{"formula": "Ti(cyclo[CCHCHCHCH])Cl3 adsorbed on N/Ti-terminated TiN(100)", "xc": "rev-vdW-DF2", "shortest bond from adsorbate Ti to surface N [Å]": 1.97, "shortest bond from adsorbate Ti to surface Ti [Å]": 2.85, "shortest bond from adsorbate C to surface Ti [Å]": 2.26, "shortest bond from adsorbate Cl to surface Ti [Å]": 2.50, "Ti-C bond length within the adsorbate [Å]": 2.18, "longest C-C bond length within the adsorbate [Å]": 1.46}